First-principles data

Within r²SCAN, As_O in baddeleyite-type HfO2 (3-fold Hf-coordinated O site, mean distance 2.08 Å, total magnetic moment 1 μB for q = 0 and 0 μB for q = -1) (remark: one charge is never the lowest (negative U); such barriers missed their lab check, and real ones can be far lower) is found to have a classical electron capture barrier at charge 0 from the configuration coordinate diagram of 0.26 eV and a Marcus-theory energy barrier to electron capture, initial charge 0 of 0.26 eV.